Computed values

Crystal & Symmetry & System & Method & Remark & Result \\
\hline
YRuSn3 & I4mm & (100) surface, 9.3 Å film & DFT-LDA & doubtful: the cells may differ in a second way, such as a distortion that only some of them made, so their differences needn't come from the stated change & DOS within ~0.2 eV of EF 0.579 states/eV per atom \\
Cd₂SSe(110) slab & I-42d & 8.4 Å film & vdW-DF-cx & - & calculated band gap 1.7 eV \\
InSiS3 & P-31m & - & TM & - & calculated largest gap near EF 1.463 eV; calculated electronic gap between occupied and empty levels 1.463 eV \\
Zn₂Si₂P₃As & C2 & - & r²SCAN & - & unit cell dimension a 11.85 Å; b 5.424 Å; lattice parameter c 5.444 Å \\
Mo₂Ta₂C₃ & P-1 & neutral tantalum-on-molybdenum antisite (Ta_Mo), 28-atom cell, from the pure elements & HSE & doubtful: it includes the strain energy of another functional's geometry & formation energy E_f -1.2 eV \\
Mg3Zr & P4/mmm & neutral Kr interstitial, 48-atom cell & DFT-LDA & - & DOS within ~0.4 eV of EF 0.599 states/eV per atom \\
HgBaKSb & F-43m & - & HSE & - & formation energy from the elements -0.7 eV/atom \\
ZnIrSr₂ & R3m & zirconium atom occupying a strontium lattice site (Zr_Sr) (site 1 of 2), 1 in 14 & r2SCAN+SOC & - & DOS within ~0.4 eV of EF 0.610 states/eV per atom \\
Ti2Si2MoC5 & R3m & Sb substituting for Si (site 2 of 2), 1 in 8 & HSE12s & - & DOS within ~0.4 eV of EF 0.210 states/eV per atom \\
Bi₂CoHf₄(100) slab & I4/mcm & 10.9 Å film & r2SCAN+rVV10 & - & DOS within ~0.2 eV of EF 0.934 states/eV per atom \\
B2 RuTi & Pm-3m & arsenic atom occupying a titanium lattice site (As_Ti), 1 in 16 & r²SCAN & - & substitution energy E_sub 0.9 eV \\
perovskite MoCaO₃ & - & antimony atom occupying a calcium lattice site (Sb_Ca), 12.5% Sb & OFR2 & - & DOS within ~0.4 eV of EF 0.520 states/eV per atom \\
Mn4CoAl5 & P4/mmm & (110) surface, 3.9 Å film & HSE & - & DOS within ~0.2 eV of EF 0.317 states/eV per atom; spin polarisation near the Fermi level -20.14 %; highest spin magnetic moment among all atomic sites 4.130 μ_B \\
TlNa₂PS₄ & I-42m & - & HSE & - & calculated band gap 3.7 eV \\
Sn₂Al₄Ca₃ & P31m & gallium atom occupying a tin lattice site (Ga_Sn), 1 in 6 & r²SCAN & - & unit cell dimension a 7.248 Å; lattice parameter c 4.634 Å; ⟨dNN⟩ (dopant site, 9-fold coordination) 3.003 Å; per-atom volume change ΔV/V0 -1.473 % \\
Sr₃Ga₃Ge₂TaO₁₄ & P321 & neutral oxygen vacancy (V_O) (next to 1 Ga and 1 Ge), 46-atom cell & r²SCAN & - & calculated largest gap near EF 3.782 eV; calculated electronic gap between occupied and empty levels 3.782 eV \\
Bi₃Pd₂Ba & R-3m & neutral hydrogen interstitial (Hᵢ), 24-atom cell & r2SCAN+SOC & - & DOS within ~0.4 eV of EF 0.345 states/eV per atom \\
AgNiCaGe & P4/nmm & - & optB86b-vdW & - & DOS within ~0.2 eV of EF 0.627 states/eV per atom \\
Nb₇TaN₅ & Amm2 & neutral niobium vacancy (V_Nb) (site 3 of 4), 26-atom cell & HSE & - & DOS within ~0.4 eV of EF 0.349 states/eV per atom \\
HfCu2Al & P63/mmc & - & GGA-PBEsol & - & DOS within ~0.4 eV of EF 0.355 states/eV per atom \\
Ge₂OF₄ & Cc & neutral fluorine vacancy (V_F) (site 4 of 4), 28-atom cell, from the pure elements & SevenNet-0 (machine-learned potential) & doubtful: it includes the strain energy of another functional's geometry & formation energy E_f 3.2 eV \\
Cu₃NiCo(11-20) slab & R3m & 7.4 Å film & HSE & doubtful & WF 4.2 eV \\
aluminium orthovanadate & Fd-3m & - & PET-OMAD-S (machine-learned potential) & - & volume 11 Å³ per atom \\
Mo₄Nb₅ & P-3m1 & - & GGA-PBEsol & - & DOS within ~0.2 eV of EF 0.602 states/eV per atom; isotropic shear modulus μ (Hill approximation) 83.08 GPa; modulus of elasticity (Hill average) 221.9 GPa; νH 0.336; aggregate compressional wave velocity VP 5.936 km/s; aggregate shear-wave velocity VS 2.951 km/s \\